trigonal CuGe2O5Sn in P3m1, No. 156
functional: rev-vdW-DF2
formation enthalpy: -1.08 eV atom⁻¹

orthorhombic Ba2Ge3 in Imm2, No. 44
functional: PBE
formation enthalpy: -0.48 eV atom⁻¹

TaMoSe2Te2 in P-6m2
functional: rev-vdW-DF2
formation enthalpy: -0.42 eV atom⁻¹

cubic Sb4Si3 in Fd-3m, No. 227
functional: LAK
remark: doubtful: it includes the strain energy of another functional's geometry
formation enthalpy: 0.52 eV atom⁻¹